DFT results

Calculations on the reaction [C5H9O2]* + HfCp(NMe2)3 → NMe2* + [C5H9O2]Hf(C5H5)(NMe2)2 (HfCp(NMe2)3 = (cyclopentadienyl)tris(dimethylamido)hafnium) at a full inhibitor layer of pivalic acid (bound by tBuCOOH + OH* → C5H9O2* + H2O; 2.8 per nm²) on a-SiO<sub>2</sub> (4.1 OH/nm²) (in-plane cell area 1.45 nm², pressure of the gas 10 Pa) with transition-state theory on r2SCAN+rVV10 (remark: not checked against measurements; a spectator ligand has slipped on or left its metal; one patch of a glass that a learned potential made; the slab has a lower form; with estimated vibrations) yield a log10 of the prefactor of the reaction from the adsorbed state in s⁻¹ (250 °C) of 9.1 and a log10 of the rate constant of the reaction from the adsorbed state in s⁻¹ (250 °C) of -14.5.
With HSE06-D3(BJ)//r2SCAN+rVV10, we obtain for a neutral Al atom on Ge's site in clean Ge(001) 2×1 (1.28 nm² surface cell) (remark: r2SCAN+rVV10 missed its lab check; may include the trapping of the dopant's carrier) a segregation energy from the ninth atomic layer to the top atomic layer (negative if favourable) of -0.44 eV, a segregation energy from the ninth atomic layer to the second atomic layer (negative if favourable) of -0.07 eV, a segregation energy from the ninth atomic layer to the third atomic layer (between the dimer rows) (negative if favourable) of -0.20 eV, a segregation energy from the ninth atomic layer to the third atomic layer (under a dimer row) (negative if favourable) of -0.08 eV, a segregation energy from the ninth atomic layer to the fourth atomic layer (between the dimer rows) (negative if favourable) of -0.10 eV and a segregation energy from the ninth atomic layer to the fourth atomic layer (under a dimer row) (negative if favourable) of 0.02 eV.
With HISS, we obtain for Ag<sub>Ge</sub> in germanium (Ge) (total magnetic moment 2 μB for q = -1 and 1 μB for q = -2) (remark: the spin is unsure; such values missed their lab check) an emission width at 0 K (electron capture at charge -1) of 0.08 eV and an emission width at 0 K (hole capture at charge -2) of 0.06 eV.
Calculations on AlCl2F adsorbed on Al/Co-terminated CoAl(110) with detailed balance with unit sticking on rev-vdW-DF2 (remark: this method missed its lab check on binding energies; some starts fell apart, so it may be short-lived) yield a log10 of the desorption rate constant in s⁻¹ (200 °C) of -3.8, a log10 of the desorption rate constant in s⁻¹ (300 °C) of -0.2 and a log10 of the desorption rate constant in s⁻¹ (400 °C) of 2.3.
Calculations on an O atom (bonded to 3 Ga; 2.93 Å from the defect) at an O vacancy (charge 0; the missing O was bonded to 2 Ga and 2 Zn; nearest metals Ga at 1.4 Å, Ga at 1.6 Å, Zn at 2.1 Å, Zn at 2.6 Å and Ga at 3.4 Å) in a-GaZnO (Ga:Zn = 2:1) with DFT (r2SCAN) (remark: not checked against measurements; a learned potential made the glass; with the core hole its sign may differ) yield an initial-state O 1s binding-energy shift (relative to its element's mean in the defect-free film) of 0.25 eV and an initial-state O 1s binding-energy shift (relative to the same atom without the defect) of -0.17 eV.
With DD-RSH-CAM, we obtain for Mo<sub>i</sub> in o-hafnium oxide (space group Pca2<sub>1</sub>) (remark: a lower state may be missing; less sure for a partly filled d or f shell; an unsure finite-size correction; this method missed its lab check) a transition level above valence band (+6/+5) of 1.41 eV and a transition level below conduction band (+6/+5) of 5.69 eV.
Calculations on iPrOH adsorbed on 4H-SiC(0001), with one H on each top Si atom (not dissociated, surface concentration 1.02E14 cm-2) with rev-vdW-DF2//r2SCAN+rVV10 (remark: not checked against measurements) yield an adsorption energy (negative if bound) of -0.24 eV.
Calculations on Si-site B complexed with H in the vicinity of the Si(001)–SiO<sub>2</sub> interface (d<sub>int</sub> = 3.7 Å (in Si, from interface #1)) with DFT (r2SCAN) (remark: one site in one model; shallow levels aren't counted) yield a stable charge across the gap of Si of 0.00 e.
With ωB97X-D3(BJ), we obtain for gaseous GaMe(NH2)2⁻ (doublet, anion of: diamido(methyl)gallium) (remark: the ion is at best metastable) a Ga-C distance of 2.013 Å, a Ga-N distance (center to ligand) of 1.922 Å, a smallest C-Ga-N angle of 112 degrees, a largest C-Ga-N angle of 113 degrees and a N-Ga-N angle of 109 degrees.
Calculations on an O atom (bonded to 3 In and 1 Zn; 3.04 Å from the defect) at interstitial H (charge -1; as a hydroxyl; nearest metals In at 2.7 Å, In at 2.8 Å, In at 2.9 Å, In at 3.0 Å and Zn at 3.1 Å) in amorphous 3:1:1 indium-gallium-zinc oxide with HSE06 on r2SCAN geometries (remark: such values missed their lab check; a learned potential made the glass; metals trap two of the electrons, and in HSE06 such forms are almost never as stable as charge +1; includes a lasting rearrangement of the glass) yield a quadrupole coupling C_Q of ¹⁷O of 2.80 MHz.
Calculations on layered hexagonal (held flat) Al0.67Sc0.33N with Be on 6.25% of the cation sites and compensating vacancies on 2.08% of the N sites (stress-free, one quasi-random Al29Sc16Be3N47 cell) with HSE06 on r2SCAN+rVV10 geometries (remark: this method missed its lab check) yield a calculated band gap (counting any defect levels) of 1.72 eV.
Calculations on the reaction [C6H17N2Si]* + CoCp(CO)2 → [C6H17N2Si]Co(C5H5)(CO)* + CO (CoCp(CO)2 = dicarbonyl(cyclopentadienyl)cobalt) at a full inhibitor layer of bis(dimethylamino)dimethylsilane (bound by SiMe2(NMe2)2 → SiC6H17N2* + ½ H2; 1.9 per nm²) on bare Ru(0001) (1.57 nm² cell, gas at 10 Pa) with transition-state theory on r2SCAN+rVV10 (remark: not checked against measurements; its electronic state is in doubt; with estimated vibrations) yield a log10 of the net rate per site in s⁻¹, ignoring competing reactions (150 °C) of -17.8, a log10 of the net rate per site in s⁻¹, ignoring competing reactions (250 °C) of -14.7 and a log10 of the net rate per site in s⁻¹, ignoring competing reactions (350 °C) of -12.6.
Calculations on the gas-phase reaction HCl + SiH3OSiOSiH3 → SiHCl(OSiH3)2 (second reactant: a molecular model of a twofold Si, which is a silylene; surface modeled: silica) with PW6B95-D3(BJ)//ωB97X-D3(BJ) (remark: not checked against measurements) yield a reaction enthalpy at 298 K of -242.7 kJ/mol.
Calculations on an In atom (bonded to 5 O; 3.30 Å from the defect) at interstitial H (charge -1; as a hydroxyl; nearest metals Zn at 2.5 Å, In at 2.7 Å, In at 2.7 Å, Zn at 3.1 Å and In at 3.3 Å) in amorphous InGaZnO4 of low density (5.24 g/cm³) with HSE06 on r2SCAN geometries (remark: such values missed their lab check, which had only other elements; a learned potential made the glass; it may ionize in a larger cell; metals trap two of the electrons, and in HSE06 such forms are almost never as stable as charge +1; includes a lasting rearrangement of the glass) yield a quadrupole coupling C_Q of ¹¹⁵In of 301 MHz.
With ωB97M-V//PBE0-D3(BJ), we obtain for the gas-phase reaction Cu(dmap)2 → Cu(CH3N(CH3)CH2CHO)(dmap) + CH3 (dmap: 1-dimethylamino-2-propoxide) (remark: not checked against measurements; a species has a lower, rearranged form) a reaction enthalpy at 298 K of 278.9 kJ/mol.
Calculations on F at the Σ5 (210)[001] symmetric tilt grain boundary in fcc Cu (substituting for Cu, 1.17 solute atoms per nm²) with r2SCAN + Landauer transport (remark: this method missed its lab check on pure metals' clean boundaries) yield a specific resistance added to the clean boundary's of 0.113 fΩ m², a specific resistance of 0.255 fΩ m², a mean electron reflection probability of 22.8 % and a Landauer conductance per area of 0.8939 ×10¹⁵ S/m².